Calculated properties

When Zr6Fe2Pt (Immm) is calculated with r²SCAN, the d_NN(Fe–Fe) is 2.10 angstrom, the d_NN(Zr–Fe) is 2.56 angstrom and the d_NN(Zr–Pt) is 2.82 angstrom.
When monoclinic K2AcBiS4 (No. 10) is calculated with r2SCAN+rVV10, the EFG tensor eigenvalue V_zz for Bi is -2.65 ×10²¹ V/m², the electric field gradient asymmetry η at the bismuth nucleus is 0.89, the Bi quadrupolar coupling constant C_Q (absolute value) is 27.1 MHz, the highest-frequency Bi NQR line is 4.21 MHz, the EFG tensor eigenvalue V_zz for Ac is 14.5 ×10²¹ V/m² and the electric field gradient asymmetry η at the actinium nucleus is 0.44.
We ran r²SCAN on MoNi12Cu3 (P4/mmm) and found that its atomic volume is 10.9 A^3/atom.
When orthorhombic MoCr2Ga (No. 40) is calculated with r²SCAN (remark: metallic, and in good metals electrons carry most of the heat), the B/G ratio is 1.29, the v_l is 5.72 km s⁻¹, the v_t is 3.53 km s⁻¹, the average sound velocity is 3.90 km s⁻¹, the θ_Debye is 484 K and the minimum lattice thermal conductivity κ_min is 1.2 W/m-K.
When Pt2Sb (C2/m) is calculated with r²SCAN, the mean imaginary part of the interband dielectric function from 800 to 2500 nm is 46.
When KIn2CrCl6 (P21/c) is calculated with r2SCAN+U+rVV10, the effective DOS N_v (T = 300 K) is 1.7e+20 cm^-3, the spacing between the uppermost valence band and the next one of like spin is 0.00 eV and the separation of the valence-band edges of the two spin channels is 0.07 eV.
When trigonal BaGe2 (No. 164) is calculated with r²SCAN, the product of resistivity and electron mean free path along the least favourable axis is 231 ×10⁻¹⁶ Ω m².
We ran r2SCAN shifted to the HSE06 gap on orthorhombic CaAl2S4 (No. 62) and found that its RI at 589 nm (along a) is 2.22, its refractive index n along [010] at λ = 589 nm is 2.25 and its RI at 589 nm (along c) is 2.28.
We ran r²SCAN on tetragonal Hf3Ag5 (No. 123) and found that its d_NN(Ag–Ag) is 2.83 angstrom, its d_NN(Hf–Ag) is 2.93 angstrom and its d_NN(Hf–Hf) is 3.08 angstrom.
We ran r2SCAN+rVV10 on monoclinic Sr2ZnSbP (No. 11) and found that its d_NN(Zn–P) is 2.25 angstrom, its d_NN(Zn–Sb) is 2.66 angstrom and its d_NN(Sr–P) is 2.93 angstrom.
When triclinic Li2AgNiF6 (No. 1) is calculated with r2SCAN+U, the atomic volume is 11.2 A^3/atom.
When triclinic Ba2(C3O3N3)(OCN) (No. 2) is calculated with r²SCAN, the energy offset between the first and second valence bands is 0.07 eV.
When trigonal Hf3AuCN (No. 164) is calculated with r²SCAN, the ħω_p (intraband, unscreened) is 3.22 eV, the unscreened plasma energy (minimum over polarisation directions) is 2.18 eV, the energy of the lowest plasmon mode is 15.42 eV, the localized surface plasmon resonance quality factor −ε_1/ε_2 at 633 nm is 0.30, the solar absorptance α_s (opaque) is 42 % and the fraction of daylight transmitted by a 10-nm-thick film is 31 %.
When tetragonal Ti2FeIn (No. 123) is calculated with r²SCAN, the 5p-projected electron count per In site in the occupied bands is 2.6 and the band center ε_5p − E_F of occupied In states is -3.17 eV.
We ran r2SCAN+rVV10 on monoclinic CsTl2In3I6 (No. 12) and found that its average QTAIM atomic volume of Cs is 37.9 Å3, its average QTAIM atomic volume of Tl is 32.6 Å3, its average QTAIM atomic volume of In is 31.9 Å3 and its average QTAIM atomic volume of I is 47.9 Å3.
When tetragonal Ti4ZnGa5 (No. 83) is calculated with r²SCAN, the 3d-projected electron count per Ti site in the occupied bands is 3.0, the band center ε_3d − E_F of occupied Ti states is -1.49 eV, the 3d-projected electron count per Zn site in the occupied bands is 9.9, the band center ε_3d − E_F of occupied Zn states is -7.38 eV, the 4s-projected electron count per Ga site in the occupied bands is 1.1 and the band center ε_4s − E_F of occupied Ga states is -6.64 eV.
We ran r²SCAN on monoclinic CsCO2N5 (No. 15) and found that its elastic tensor component C11 is 21.8 GPa, its elastic tensor component C12 is 14.5 GPa, its elastic tensor component C13 is 11.3 GPa, its elastic tensor component C22 is 23.2 GPa, its elastic tensor component C23 is 7.9 GPa and its elastic tensor component C33 is 24.8 GPa.
When tetragonal WFeRu2 (No. 123) is calculated with r²SCAN, the magnetization M is 0.00 μB/atom.
When tetragonal ordered SrGa2.5Al1.5 (No. 115) is calculated with r²SCAN, the mean imaginary part of the interband dielectric function from 800 to 2500 nm is 22.
When tetragonal YScAu2 (No. 123) is calculated with r²SCAN, the ħω_p (intraband, unscreened) is 5.00 eV, the unscreened plasma energy (minimum over polarisation directions) is 3.78 eV, the energy of the lowest plasmon mode is 11.60 eV, the localized surface plasmon resonance quality factor −ε_1/ε_2 at 633 nm is 0.52, the solar absorptance α_s (opaque) is 40 % and the fraction of daylight transmitted by a 10-nm-thick film is 54 %.
We ran r2SCAN+rVV10 on orthorhombic SbTe2 (No. 64) and found that its R(450 nm) is 59 %, its R(550 nm) is 61 %, its R(633 nm) is 62 % and its R(650 nm) is 62 %.
We ran r2SCAN+rVV10 on tetragonal Li2AgAuI4 (No. 121) and found that its Bader partial charge averaged over Li sites is 0.89 e, its Bader partial charge averaged over Ag sites is 0.33 e, its Bader partial charge averaged over Au sites is 0.03 e and its Bader partial charge averaged over I sites is -0.54 e.
When monoclinic Na2GaAs2 (No. 12) is calculated with r²SCAN, the Bader partial charge averaged over Na sites is 0.83 e, the Bader partial charge averaged over Ga sites is 0.54 e and the Bader partial charge averaged over As sites is -1.10 e.
When monoclinic CsKAgP (No. 11) is calculated with r2SCAN+rVV10, the EFG tensor eigenvalue V_zz for Cs is -7.33 ×10²¹ V/m², the electric field gradient asymmetry η at the cesium nucleus is 0.59, the Cs quadrupolar coupling constant C_Q (absolute value) is 0.608 MHz, the highest-frequency Cs NQR line is 0.125 MHz, the EFG tensor eigenvalue V_zz for K is 0.97 ×10²¹ V/m² and the electric field gradient asymmetry η at the potassium nucleus is 0.79.
We ran r²SCAN on α-LiPrW2O8 and found that its average QTAIM atomic volume of Li is 3.6 Å3, its average QTAIM atomic volume of Pr is 16.7 Å3, its average QTAIM atomic volume of W is 9.1 Å3 and its average QTAIM atomic volume of O is 14.9 Å3.
When tetragonal Nb2VPt (No. 131) is calculated with r²SCAN, the ΔH_f is -0.44 eV/atom.
We ran r2SCAN+rVV10 on orthorhombic BaZrSe3 (No. 62) and found that its EFG tensor eigenvalue V_zz for Ba is 4.90 ×10²¹ V/m², its electric field gradient asymmetry η at the barium nucleus is 0.52, its Ba quadrupolar coupling constant C_Q (absolute value) is 28.0 MHz, its highest-frequency Ba NQR line is 14.6 MHz, its EFG tensor eigenvalue V_zz for Zr is -3.81 ×10²¹ V/m² and its electric field gradient asymmetry η at the zirconium nucleus is 0.48.
We ran r2SCAN+rVV10 shifted to the HSE06 gap on rhombohedral RaSrBiAt (No. 160) and found that its theoretical absorption onset energy minus bandgap is 0.08 eV, its threshold energy for direct absorption of 10 per micrometer is 1.88 eV, its α_dir(589 nm) is 15 per μm and its ideal solar cell efficiency for a 0.5 μm thick absorber with direct absorption only is 29.8 %.
When monoclinic TlSr2NbO6 (No. 14) is calculated with r2SCAN shifted to the HSE06 gap, the refractive index (589 nm, 53° from c) is 2.21, the refractive index n at 18° from [100] (λ = 589 nm) is 2.22 and the refractive index n along [010] at λ = 589 nm is 2.22.
When tetragonal Hf2Zr2O (No. 123) is calculated with r²SCAN, the elastic tensor component C11 is 216 GPa, the elastic tensor component C12 is 89.1 GPa, the elastic tensor component C13 is 104 GPa, the elastic tensor component C33 is 213 GPa, the elastic tensor component C44 is 94.8 GPa and the elastic tensor component C66 is 94.4 GPa.
We ran r²SCAN on monoclinic La3Rh2Au4 (No. 12) and found that its ε_2 at 3 eV excluding the intraband (Drude) term is 10 and its ε_2 at 5 eV excluding the intraband (Drude) term is 8.4.
When monoclinic Na3Pr2NdSe6 (No. 12) is calculated with HSE06 (remark: 4f levels left out), the theoretical electronic band gap is 2.49 eV.